First-principles data

wurtzite silicon carbide, from an initial WZ structure | DFT (PBEsol) | energy relative to the P63mc (form 1) structure 3.35 meV/atom
ZrTiSi2 (Pmn21), +1.6% biaxial strain in the (010) plane | DFT (PBE) | lattice constant a 3.787 Å | lattice constant b 6.685 Å | lattice constant c 5.267 Å | density 4.864 g/cm³ | mean distance to the nearest neighbour 2.571 Å | shortest distance from Zr to its first shell of neighbours 2.738 Å
Ni<sub>2</sub>SrAs<sub>2</sub> (I4/mmm), (001) plane strained biaxially by +3%, remaining dimensions unchanged | PET-MAD-S 1.6 (machine-learned potential) | energy relative to the unstrained cell 17.91 meV/atom | mean in-plane stress, positive in tension 4.926 GPa
GeSi<sub>7</sub>C<sub>8</sub> (R3m) | SevenNet-0 (machine-learned potential) | volume 10.7 Å³ per atom
PbPdAu<sub>2</sub>O<sub>4</sub> (I-4m2) | LAK | theoretical band gap 0.00 eV
ScInO<sub>3</sub> (P6<sub>3</sub>/mmc) | GW (G0W0@PBE) | theoretical band gap 3.59 eV
TiSi (Cmmm), +2% uniaxial strain along [010] | r2SCAN meta-GGA | density of states within about 0.2 eV of the Fermi level 0.550 states/eV per atom | energy relative to the unstrained cell 1.949 meV/atom | uniaxial stress, positive in tension 2.013 GPa
Zn<sub>2</sub>AgMn<sub>3</sub> (Cmmm) | DFT (PBE) | density of states within about 0.2 eV of the Fermi level 0.897 states/eV per atom | spin polarisation near the Fermi level -60.79 % | largest spin moment on one atom 3.343 μB
MoVTa<sub>2</sub>P<sub>4</sub> (Pm) | r2SCAN meta-GGA (remark: doubtful: it includes the strain energy of another functional's geometry) | energy of formation -0.79 eV per atom
half-Heusler titanium cobalt antimonide, +1.2% strain applied along the [110] axis | optB88-vdW | energy relative to the unstrained cell 1.288 meV/atom | uniaxial stress, positive in tension 2.109 GPa
TiZr<sub>3</sub>O<sub>8</sub> (Amm2) | DFT (PBEsol) (remark: doubtful) | hole mass (harmonic mean over directions) 1.655 m_e
In<sub>6</sub>Se<sub>7</sub> (P2<sub>1</sub>/m), +1.6% strain applied along the [010] axis | r2SCAN meta-GGA | energy relative to the unstrained cell 1.242 meV/atom | uniaxial stress, positive in tension 0.960 GPa